Formula; Space group; experimental value; Functional; Result
Sc6CO3N2; C2/m; -; r2SCAN; "field gradient Vzz (C) 0.19 ×10²¹ V/m²; field gradient's asymmetry (C) 0.02; field gradient Vzz (N) 0.63 ×10²¹ V/m²; field gradient's asymmetry (N) 0.01; quadrupole coupling size (N) 0.310 MHz; highest NQR line (N) 0.233 MHz"
tetragonal Zr₄Ru₅Al; P4/mmm, tetragonal; -; r2SCAN; volume 16.6 Å³ per atom
rhombohedral Sc₁₃Ni₆In; R3̄m, rhombohedral; -; r2SCAN; formation energy -0.38 eV per atom
tetragonal AgHg₂GaSe₄; I4̄2m, tetragonal; -; r²SCAN+rVV10; "wavelength (dip in reflectance) 430 nm; reflectance (dip in reflectance) 26 %"
cubic Zr₃NiAl₂C; Fd3̄m, cubic; -; r2SCAN; "unscreened plasma energy of free electrons 1.34 eV; lowest plasmon 17.38 eV; plasmonic quality −ε1/ε2 at 633 nm 0.11; sunlight absorbed by an opaque piece 45 %; daylight through a 10 nm film 25 %; mean interband ε2 from 800 to 2500 nm 38"
triclinic C₁₀H₇NS; P1̄, triclinic; -; r²SCAN+rVV10; "hole mass (along b) 3.3 m_e; hole mass (at 16° from [1−11]) 9.2 m_e; hole mass (at 18° from [10−1]) 18 m_e"
YbPo; Fm-3m; -; r²SCAN+rVV10; "interband ε2 (0.5 eV) 10; interband ε2 (0.75 eV) 7.0; interband ε2 (1 eV) 5.4; interband ε2 (1.25 eV) 5.1; interband ε2 (1.5 eV) 5.2; interband ε2 (2 eV) 2.4"
triclinic LiBaNpF₈; P1, triclinic; -; r²SCAN+U; "mean Bader basin volume (Li) 2.9 Å³; mean Bader basin volume (Ba) 24.8 Å³; mean Bader basin volume (Np) 13.7 Å³; mean Bader basin volume (F) 15.2 Å³"
monoclinic Li₂USnSe₄; P2/m, monoclinic; -; r2SCAN; site moments (U) 2.02 μB
Sr3ScBi3; C2/m; -; r²SCAN+rVV10; elastic constant (C46) 3.7 GPa
tetragonal RbK₂RuO₄; I4̄, tetragonal; -; r2SCAN; "Neel temperature 2.8 K; mean field temperature 7.2 K; Curie Weiss temperature -13 K; magnon bandwidth 5.0 meV; fastest magnon speed 3.3 km/s"
monoclinic LiNb(PO₄)₂; C2/m, monoclinic; -; r2SCAN; "electron density of states mass 3.0 m_e; effective density of conduction states at 300 K 1.3e+20 per cm³; distance to the next conduction band 0.12 eV; hole mass 4.2 m_e; hole density of states mass 5.8 m_e; effective density of valence states at 300 K 3.5e+20 per cm³"
CaYPt2; P4/mmm; -; r2SCAN; "shear modulus 38.5 GPa; Young's modulus 101 GPa; Poisson ratio 0.31; density 10.2 g/cm³; hydrostatic bulk modulus 88.1 GPa; universal anisotropy index 0.02"
WRu7; P-6m2; -; r2SCAN; "permittivity at 633 nm (ε1) -1.1; permittivity at 633 nm (ε2) 49"
C40 chromium disilicide; P6₂22, hexagonal; density 4910 kg/m³ (C40); r2SCAN; "energy above hull 21 meV/atom; cohesive energy 4.52 eV/atom; density 5.17 g/cm³"
tetragonal RbNa₂NiO₂; I4/mmm, tetragonal; -; r2SCAN; "electrons per atom (filled shells, Rb 4p) 5.9; band centre from the valence band top (filled shells, Rb 4p) -12.67 eV; electrons per atom (filled shells, Ni 3d) 8.5; band centre from the valence band top (filled shells, Ni 3d) -2.00 eV; electrons per atom (filled shells, O 2p) 5.3; band centre from the valence band top (filled shells, O 2p) -3.67 eV"